At the HSE06-D3(BJ)//r²SCAN+rVV10 level, the reaction O-InMe2* + glycol → O-InMe(OCH2CH2OH)* + CH4 (co-reactant's ligand exchange; following O-H* + InMe3 → O-InMe2* + CH4; the grafted In is bonded to one O and one OH of the surface) on α-cristobalite SiO2(101) with a single-silanol surface concentration of 4.9 × 10¹⁴ cm⁻² (1.63 nm² cell) shows a slab ε_LUMO referenced to the vacuum level (after the step, any evolved gas removed) of -1.45 eV.